InGa₂AlAs₄ in Pm | DFT-PBEsol | average nearest-neighbor distance at the 4-coordinate As site 2.501 Å